Simulation summary

| crystal | symmetry | case | functional | remark | result |
|---|---|---|---|---|---|
| aqueous-phase silicon–carbon bond oxidation of Si(OSiH3)(OH)2-CH3 (a model cluster for a low-dielectric-constant organosilicate) with H2O2 as the oxidant | - | 3 further explicit waters, etchant at 1 mol/L, multistep oxidation | LC-ωPBE-D3(BJ)/SMD//B3LYP-D4 | this method missed its lab check | G(reactant complex) − G(separated reactants) at 25 °C 21.2 kJ mol⁻¹; relative Gibbs energy of the intermediate adduct (25 °C, separated reactants taken as zero) 101.9 kJ mol⁻¹; Gibbs energy of the second transition state relative to the separated reactants (C-O forms, Si-C breaks and O-O breaks, 25 °C) 195.7 kJ/mol; G(product complex) − G(separated reactants) at 25 °C -316.8 kJ mol⁻¹ |
| α-cristobalite SiO2(101) with a single-silanol density of 4.9 nm⁻² | - | loss peak (mostly the O-H stretch of weakly hydrogen-bonded OH bonded to Si) in the infrared difference spectrum (after less before, reacting groups only, field normal to the surface, 20 cm-1 line width) of the step O-SiMe3* + SiH2Cl2 → O-SiH2Cl* + SiMe3Cl (earlier: SiMe3(NMe2) binds at O-H and loses NMe2 as HNMe2), 1.6 nm² cell | r²SCAN+rVV10 | not checked against measurements; the product may have lower forms | IIR lost per cell (one line of equal height) 17 km/mol |
| TiN(001)/monoclinic HfO2(010)/TiN(001) capacitor with excess oxygen (7.5 atoms/nm²) | - | added Al atom (bonded to 1 O at 1.83 Å and 4 N at 2.06 to 2.17 Å; in the electrode's outer plane) at Al on Ti's site (in the electrode's outer plane) in a stack | LAK ΔSCF on r²SCAN geometries | atoms' shifts narrowly missed their lab check; one small model of the interface; the oxide's binding energies are probably too high | Al 2p CEBE (zero at EF, scale calibrated to one measured line) 74.58 eV |
| Ga-Zn-O in the amorphous phase (Ga:Zn at. ratio 1:2) | - | Zn atom (neighbours O at 1.92, 1.92 and 2.05 Å; H at 1.63 Å; nearest metal Zn at 2.60 Å; 1.63 Å from the defect) at an O vacancy with one H 3.9 Å away (charge -1; as H on metal; the missing O was bonded to 4 Zn; the metals nearest to the vacant site are Zn at 1.6 Å, Zn at 1.8 Å, Zn at 1.9 Å, Zn at 2.1 Å and Zn at 2.9 Å) | HSE06 on r²SCAN geometries | such values missed their lab check; a learned potential made the glass; it may ionize in a larger cell; metals trap two of the electrons, and in HSE06 such forms are almost never as stable as charge +1 | C_Q (e²qQ/h) of ⁶⁷Zn 32.6 MHz; η (EFG) 0.40 |
| atomic H adsorbed on Al-terminated θ-CuAl2(001) precovered with 1.1 iPr-amd per nm² | - | 1.83 nm² cell, iPr-amd: N,N'-diisopropylacetamidinate | r²SCAN+rVV10//rev-vdW-DF2 | the same calculation in rev-vdW-DF2 missed its lab check on clean surfaces; the clean surface's cell may differ in width | adsorption energy penalty vs. the clean surface (positive = weaker binding) -0.11 eV |
| In-Ga-O in the amorphous phase (In:Ga at. ratio 2:1) | - | In atom (bonded to 6 O; 3.81 Å from the defect) at interstitial H (charge -1; as a hydroxyl; nearest metals Ga at 2.5 Å, In at 2.6 Å, In at 2.7 Å, Ga at 2.8 Å and In at 3.5 Å) | HSE06 on r²SCAN geometries | such values missed their lab check, which had only other elements; a learned potential made the glass; it may ionize in a larger cell; metals trap two of the electrons, and in HSE06 such forms are almost never as stable as charge +1 | indium-115 quadrupolar coupling C_Q -210 MHz |
| β-Si3N4(10-10) slab capped with 4.5 NH2/nm² and 4.5 NH/nm² | - | etch step (*N)2Si(OH)2 + H2O(g) → (*N)Si(OH)3 + *NH (H2O breaking the Si-N back bond, with a neighbouring group of the surface as the proton's relay; once the site has reacted with 1 H2O), 1.32 nm² cell | HSE06-D3(BJ)//r²SCAN+rVV10 | - | theoretical thin-slab energy gap before the reaction step, taking surface states into account 4.92 eV; E_HOMO − E_vac of the slab before reaction -5.86 eV; lowest unoccupied level of the slab relative to the vacuum level before reaction -0.94 eV; theoretical electronic gap of the thin slab model with surface-bound products, counting surface states 4.69 eV |
| the gas-phase dissociative ionization e⁻ + Zr(NH2)3(NMe2) → Zr(NH2)3 + NMe2⁺ (rearranged) + 2 e⁻ | - | - | r²SCAN-D4//ωB97X-D3(BJ) | not checked against measurements | thermodynamic energy threshold E_thr at 0 K 9.47 eV |
| sphalerite-type ZnS(110), clean surface | - | etch step NF3(g) → F (on 1 Zn) + NF2 (on 1 S) (NF3 breaking its N-F bond), 1.22 nm² cell | r²SCAN+rVV10 | - | net Bader charge on the reacting Zn atom at the saddle point 1.06 e; net Bader charge on the reacting N atom at the saddle point 0.78 e; net Bader charge on the reacting F atom at the saddle point -0.52 e |
| gas-phase abstraction from B(CH3)3 by CH3 to form B(CH2)(CH3)2 and CH4 | - | - | ωB97X-D3(BJ) | - | length of the new carbon–hydrogen bond in the second reaction product 1.10 Å; Mayer bond index for the C-H bond formed in the second product 1.00; Hirshfeld charge of the carbon atom in the second product -0.17 e |
| substitutional H at the Ti site 3.1 Å below the Si/Ti-terminated TiSi(210) surface | - | axes b < c < a, H sits at the side of the vacancy, whose formation is included | RPBE on rescaled rev-vdW-DF2 geometries | the same calculation in rev-vdW-DF2 missed its lab check on pure metals | E_sub(H_Ti), references ½ H2 gas and solid Ti 3.08 eV; segregation energy relative to the equivalent site 5.1 Å below the surface (negative if this site is favored) -0.19 eV |
| Ge dangling bond backed by two Ge atoms and one Si atom near the interface of SiO2 on Si0.25Ge0.75(001) at its own lattice constant | - | 0.5 Å into the Si0.25Ge0.75 from interface 2, total charge 0, reaction: Ge• + HF → Ge-F + H | HISS | one path at one site in one model; not checked against measurements | initial-state energy relative to the isolated neutral dangling bond and gas-phase HF -0.18 eV; final-state energy on the reaction path, measured from the unreacted neutral dangling bond and isolated HF 1.26 eV; reaction energy referenced to isolated reactants, with the products fully separated 1.22 eV |
| hafnium zirconate | Pc, #7 | (F_O–Ti_Hf) defect complex, polar orthorhombic phase, Hf and Zr in alternate (001) planes, charge +2, spin 1/2, on the O site with 1 Hf and 2 Zr at a mean 2.11 Å, about C1 symmetry, nucleus: O with 1 Ti at 2.10 Å, 1 Hf at 2.16 Å, 1 O at 2.22 Å and 1 Zr at 2.36 Å, with the most spin | r²SCAN on HSE06 geometries | - | ¹⁷O nuclear quadrupole coupling e²Qq/h -7.60 MHz; ∫(ρ↑ − ρ↓) dV over the atom's Voronoi cell 0.546 electrons |
| breaking of the Si-O bond in a cluster model of SiO2, Si(OH)2F-OSi(OH)3, on reaction with F⁻ in the aqueous phase | - | 1 further explicit water, etchant at 1 mol/L, associative path | B3LYP-D4/C-PCM | this method missed its lab check; with so few waters the barrier may be far off | ΔG(lower → upper point) at T = 25 °C using the barrier-determining pair from ωB97M-V 60.7 kJ mol⁻¹ |
| amorphous In-Zn oxide (In:Zn = 1:2) | - | O atom (bonded to 4 Zn at 1.93 to 2.03 Å), defect-free, quenched sample 7 | r²SCAN with semicore states | such values missed their lab check; a learned potential made the glass | ¹⁷O NMR quadrupolar coupling parameter C_Q -2.67 MHz |
| zero-bias MIM junction of FE HfO2(001) (Pca2_1) with Mo(110) on both sides | - | 8 cation planes thick, bcc Mo strained to fit the film, abrupt single-domain model, polarization counted from cubic fluorite, with 1/2 O added and 1/2 H added for each outermost cation at its top interface, at the bottom electrode | TASK on r²SCAN+rVV10 geometries | the same calculation in r2SCAN+rVV10 missed its lab check; includes any change in the interface's bonding | change in electron Schottky barrier height on polarization reversal (P away from minus toward the electrode) -0.54 eV |